Calculated properties

crystal; symmetry; functional; result
rhombohedral N1 Y2; R-3m, #166; r2SCAN+rVV10; "fractional change in magnetic moment per fractional change in volume 1.84; bulk modulus of elasticity 81.0 GPa"
monoclinic Bi1 S6 Sn3; P21/m, #11; r2SCAN+rVV10; maximum ρλ over the transport axes 250 ×10⁻¹⁶ Ω m²
Zn2In2O5; P63/mmc; r2SCAN+SOC; "SOC-induced valence-band spin splitting 0.00 meV; spin-splitting coefficient α_VB 0.00 eV Å; spin splitting Δ_CB 0.00 meV; spin-splitting coefficient α for conduction electrons 0.00 eV Å"
Sr2Mg3In; R-3m; DFT-r2SCAN; "unscreened Drude ħω_p 4.40 eV; lowest unscreened intraband plasma energy over electric-field directions 4.08 eV; lowest plasmon energy 10.05 eV; quasi-static Q_LSPR (−ε_1/ε_2) at 633 nm 1.0; solar absorptivity of the opaque material 29 %; T_vis of a 10 nm film 44 %"